Simulation summary

According to r2SCAN+rVV10, RbCd4As3 (R-3m) has a field gradient Vzz (Rb) of -3.39 ×10²¹ V/m², a field gradient's asymmetry (Rb) of 0.00, a quadrupole coupling size (Rb) of 10.9 MHz and a highest NQR line (Rb) of 5.47 MHz.
According to r2SCAN+rVV10, Ba<sub>6</sub>Pt<sub>2</sub>AsI<sub>3</sub> (C2/m) has a field gradient Vzz (As) of 1.75 ×10²¹ V/m², a field gradient's asymmetry (As) of 0.05, a quadrupole coupling size (As) of 13.2 MHz and a highest NQR line (As) of 6.59 MHz.